Calculated properties

| Crystal | Symmetry | Case | Functional | Remark | Result |
|---|---|---|---|---|---|
| Si on C's site near the interface of SiO2 on 4H-SiC(1-100) | - | 5.6 Å into the 4H-SiC from interface 2, at a site bonded to 4 Si | HISS | one site in one model; one charge is only metastable; the same calculation in HSE06 missed its lab check | defect level (+2/+1) above EV of 4H-SiC -0.14 eV |
| Os | P6_3/mmc | in tension along [10-10], other stresses relaxed | r2SCAN | past the first instability in r2SCAN | shortest Os–Os bond length at peak stress among bonds present in the unstrained crystal 2.63 Å; maximum Os-Os distance at maximum stress among pairs that are neighbors at zero strain 3.09 Å |
| amorphous In-Ga-O with In:Ga = 1:5 | - | Ga atom (bonded to 4 O; 3.55 Å from the defect) at interstitial H (charge +1; as a hydroxyl; nearest metals Ga at 2.3 Å, In at 2.6 Å, Ga at 2.7 Å, In at 2.9 Å and In at 2.9 Å) | r2SCAN | not checked against measurements; a learned potential made the glass; without the cell's charged background, about 0.2 eV higher per unit of positive charge; with the core hole its sign may differ | initial-state contribution to the Ga 1s binding energy shift from the average over Ga atoms in the defect-free film 0.07 eV; initial-state Ga 1s core-level binding energy shift relative to the same atom in the defect-free structure 0.07 eV |
| orthorhombic Sb2Se3 | Pnma | interstitial Ta | r2SCAN+rVV10 | the spin is unsure; a lower state may be missing; the guest may have taken a host atom's site; this charge state isn't settled | m_loc(Ta), q = +2, PAW-sphere projection 0.43 μB |
| α-cristobalite SiO2(101) with 2.4 OSiMe3 and 2.4 OH per nm² | - | Mo atom (bonded to 5 Cl, and to O of the surface) of intact adsorbed MoCl5, coverage 0.61 per nm² | HSE06 ΔSCF on r2SCAN+rVV10 geometries | not checked against measurements; one of several forms of this termination; less sure, as electrons probably drifted into a level that the hole pulls down; about the mean of a spin-split line; functionals disagree widely; less sure for a transition metal in a compound | Mo 3d5/2 XPS binding-energy shift relative to Mo bonded to 6 C in gas-phase molybdenum hexacarbonyl 3.20 eV |
| amorphous InGaZnO4 with 6.9 OH per nm² | - | band of the bend of OH bonded to Ga and In (mixed with the Ga-O stretch of OH bonded to Ga and In; the lower in wavenumber of 2 such; one mode per cell) at the reacting site after the step O-MoO2Cl* + H2O → O-MoO2(OH)* + HCl (earlier: MoO2Cl2 binds at O-H and loses Cl as HCl), 1.2 nm² cell | r2SCAN+rVV10 | not checked against measurements; one small patch, and a learned potential made the glass; the product may have lower forms | integrated IR absorption intensity per cell, polarised along the surface normal 0.0 km/mol |
| Si0.5Ge0.5(100)-(2×1) with one H per dimer atom, after adsorption of 2.4 HCl per nm² | - | removal of one surface atom as SiCl3(g), 1.23 nm² cell | rev-vdW-DF2//r2SCAN+rVV10 | not checked against measurements; a rebuilt layer, which a real surface needn't reach; an upper bound; one random arrangement of the alloy | removal energy of the most easily removed site found, with surface species providing any ligands 2.92 eV |
| OH/NH-terminated β-Si3N4(0001) (6.0 OH nm⁻², 6.0 NH nm⁻²) | - | loss peak (mostly the bend of NH bonded to two Si) in the infrared difference spectrum (after less before, reacting groups only, field normal to the surface, 20 cm-1 line width) of the step O-H* + Hf(NMe2)4 → O-Hf(NMe2)3* + HNMe2, 1.5 nm² cell | r2SCAN+rVV10 | such values missed their lab check in r2SCAN+rVV10; the product may have lower forms | band position (harmonic approximation) 1195 cm^-1 |
| N on Si's site with added H near the interface of Si4O5N2 on Si(001) | - | 7.3 Å into the Si from interface 1 | r2SCAN | one site in one model; one charge is only metastable; the passivant doesn't stay bonded at the defect; the same calculation in HSE06 missed its lab check | Et − Ev (+1/0), Si -0.47 eV |
| CaF2 | Fm-3m | substitutional Y impurity at the Ca site next to a F monovacancy, in its lowest form at each charge | r2SCAN | not checked against measurements | (+1/0) thermodynamic transition level above the valence band edge 6.60 eV; linear pressure coefficient of ε(+1/0) − E_VBM 14 meV/GPa; ∂(E_CBM − ε(+1/0))/∂P 53 meV/GPa |
| bixbyite In2O3 | Ia-3 | Ga on In's site next to interstitial O, charge +1, spin 1/2, on the In site with 6 O at a mean 2.19 Å, about C1 symmetry, nucleus: In with 6 O at 2.13 to 2.24 Å, 4.7 Å from the atom with the most spin | HSE06 | the isotropic part lacks core polarization | A_iso(¹¹⁵In) -8.13 MHz; anisotropic ¹¹⁵In hyperfine interaction constant b (A∥ = a + 2b) 1.08 MHz |
| clean (0001) surface of ruthenium | - | band of the skeletal bend at W bonded to five F and three Ru (mixed with the Ru-F stretch of F bonded to Ru and W; the lower in wavenumber of 2 such; one mode per cell) at the reacting site before the step WF5* → WF4* + F* (earlier: WF6 dissociates at its bond to F), 1.0 nm² cell | r2SCAN+rVV10 | not checked against measurements | integrated IR absorption intensity per cell, polarised along the surface normal 2.6 km/mol |